Calculated properties

| Compound | Symmetry | Method | Formation enthalpy [eV atom⁻¹] |
|---|---|---|---|
| LaCu3Pd4O12 | Im-3 | r2SCAN | -1.00 |
| InCrZrS3 (indium chromium zirconium sulfide) | Cmcm | r2SCAN | -1.14 |
| Rb2LaCeS4 (rubidium lanthanum cerium sulfide) | P2/m | r2SCAN+rVV10 | -2.16 |
| Rh-Zn compound RhZn2 | Cmcm | r2SCAN | -0.43 |
| Pd-Ag-Au compound PdAg3Au8 | P-1 | r2SCAN | -0.08 |
| Ta2NiP (tantalum nickel phosphide) | Amm2 | r2SCAN | -0.73 |
| BaAgCoF6 (barium silver cobalt fluoride) | P1 | r2SCAN+U | -2.65 |
| Ca-Cu-Sn compound Ca2Cu2Sn | C2/c | r2SCAN | -0.39 |
| Rh-Pt-Zn compound Rh4Pt5Zn | P4/mmm | r2SCAN | -0.13 |
| La4Ga2O | I4/mmm | r2SCAN | -1.23 |
| La-Rh-Al compound La3Rh4Al2 | C2/m | r2SCAN | -0.85 |
| Ti-Cu compound Ti3Cu | P4/mmm | r2SCAN | -0.05 |